DFT results

At the DFT-r2SCAN level, HfNbCu2 in Pccm, no. 49 (ISPIN = 1) shows an E_f of -0.09 eV/atom.
At the DFT-r2SCAN level, Al2Si in Imma, no. 74 shows an E_f of 0.05 eV/atom.
According to DFT-r2SCAN, VWN3 in Cmcm, no. 63 has an E_f of -0.68 eV/atom.
At the DFT-r2SCAN level, potassium aurate(III) in P21/c, no. 14 shows an E_f of -0.82 eV/atom.
At the DFT-r2SCAN level, SrTa2S6 in P21/c, no. 14 (ISPIN = 1) shows an E_f of -1.40 eV/atom.
According to DFT-HSE06, BaFe2O4 in Cmc21 has an E_f of -2.17 eV/atom.
At the DFT-r2SCAN level, Ba3ScInN4 in P-1 shows an E_f of -0.89 eV/atom.
At the DFT-r2SCAN level, SrW2O7 in P-1, no. 2 shows an E_f of -2.60 eV/atom.
At the DFT-r2SCAN level, SnGe2 in P-1, no. 2 shows an E_f of 0.03 eV/atom.
At the r2SCAN+rVV10 level, Bi2IrVTe6 in P21/c, no. 14 shows an E_f of -0.29 eV/atom.
At the r2SCAN+rVV10 level, ZrNb2O5 in R-3 shows an E_f of -3.02 eV/atom.
At the r2SCAN+rVV10 level, NiGaTe2 in I4/mmm, no. 139 shows an E_f of -0.11 eV/atom.
At the DFT-r2SCAN level, TiVRuAl in F-43m shows an E_f of -0.56 eV/atom.
According to r2SCAN+U, MnFeO3 in C2/c, no. 15 has an E_f of -1.82 eV/atom.
At the DFT-r2SCAN level, SrZnAl2S5 in C222, no. 21 shows an E_f of -1.44 eV/atom.
At the DFT-r2SCAN level, CdBeO2 in Pca21, no. 29 shows an E_f of -2.08 eV/atom.
According to r2SCAN+rVV10, In2SnO5 in Pnma, no. 62 has an E_f of -1.85 eV/atom.
According to r2SCAN+rVV10, GeS5 in P1 has an E_f of -0.14 eV/atom.
According to r2SCAN+rVV10, Al5BiP4 in Pmm2, no. 25 (ISPIN = 1) has an E_f of -0.52 eV/atom.
According to DFT-r2SCAN, Li4OF2 in R-3m, no. 166 has an E_f of -2.61 eV/atom.
At the DFT-r2SCAN level, SrV2O4Se2 in P1, no. 1 shows an E_f of -2.22 eV/atom.
According to DFT-r2SCAN, SrGa2Sn3 in Pnma, no. 62 has an E_f of -0.31 eV/atom.
At the DFT-r2SCAN level, Ta3Fe2Si in Pm shows an E_f of -0.32 eV/atom.
At the r2SCAN+rVV10 level, ZnAl2SnO6 in P21/c, no. 14 shows an E_f of -2.58 eV/atom.
According to DFT-HSE06, Na4Li2Co2O5 in P42/mnm has an E_f of -1.37 eV/atom.
According to r2SCAN+U, BiWO4 in P21/c, no. 14 has an E_f of -1.86 eV/atom.
At the DFT-r2SCAN level, zinc gallium sulfide in Imma, no. 74 shows an E_f of -0.73 eV/atom.
At the r2SCAN+rVV10 level, Au4MoTe4 in P1, no. 1 shows an E_f of -0.06 eV/atom.
At the DFT-r2SCAN level, Ti3Si in I-42m, no. 121 shows an E_f of -0.49 eV/atom.
At the DFT-HSE06 level, NbV7O8 in Cmm2, no. 35 shows an E_f of -2.33 eV/atom.
According to DFT-r2SCAN, TiPtCu2 in Pmn21 has an E_f of -0.50 eV/atom.
According to DFT-r2SCAN, AlOsO4 in I41md, no. 109 has an E_f of -2.02 eV/atom.